Computed values

Within DFT (r2SCAN), Nd₃CaON₃ in P4/mmm, no. 123 (temperature: 600, doping: 20) (remark: 4f levels left out) is found to have a two-signed Seebeck coefficient S (T = 600 K) of 0 μV K⁻¹ and a hole power factor ratio, most favourable axis to randomly oriented grains of 1.43.